- amorphous SiO2 with 4.1 OH per nm², MoOCl4 adsorbed on a full inhibitor layer of ethanol (bound by EtOH + OH* → C2H5O* + H2O; 3.4 per nm²), 1.45 nm² cell: r2SCAN+rVV10 (remark: not checked against measurements; one patch of a glass that a learned potential made; the slab has a lower form) molecular adsorption energy (negative if bound) -0.65 eV